{"compound": "CuAgAl2S3Te", "space_group": "P1", "system": "P1 ordering, 50% unlike pairs", "method": "r2SCAN", "cell volume per atom [Å^3/atom]": 22}
{"compound": "Mn2N", "space_group": "P42/mnm", "method": "PET-OMat-S (machine-learned potential)", "cell volume per atom [Å^3/atom]": 10}